First-principles data

| compound | space group | system | functional | remark | substitution energy [eV] |
|---|---|---|---|---|---|
| La2STe2 | #36 | selenium atom occupying a tellurium lattice site (10-fold site), 1 in 12 | r²SCAN | - | -0.64 |
| Zr2PtSi2 | C2/m | Hf substituting for Zr, 1 in 14 | BEEF-vdW | doubtful: it includes the strain energy of another functional's geometry | 0.24 |
| Ru4GeSi3 | P4/mmm | As substituting for Ge, 1 in 4 | GGA-PBEsol | - | 0.71 |
| AgPd2Sn | #123 | gold atom occupying a palladium lattice site (next to 8 Pd and 4 Sn), 1 in 16 | GGA-PBEsol | - | 0.64 |
| Sc2Se3 | #12 | iodine atom occupying a selenium lattice site (site 1 of 2), 1 in 18 | HSE | doubtful: it includes the strain energy of another functional's geometry | 1.24 |
| In3Ga3P2Sb4 | Cm | Pb substituting for In (site 1 of 3), 1 in 9 | r2SCAN+SOC | doubtful: it includes the strain energy of another functional's geometry | 1.03 |
| L10 IrNb | - | cadmium atom occupying a niobium lattice site, 1 in 16 | HSE | - | 1.66 |
| fluorite-type Al2Au | - | sodium atom occupying an aluminum lattice site, 1 in 32 | HSE | doubtful | 1.42 |